Simulation summary

Within AM05, Mn_Ru in RuCuAl₄ (space group P4/nmm) (1 in 4) (remark: doubtful: it includes the strain energy of another functional's geometry) is found to have a substitution energy of 1.46 eV.